## CdZn₂BeS₄ (P-42m, no. 111)
GW (G0W0 from PBE) results
computed band gap Eg: 3.3 eV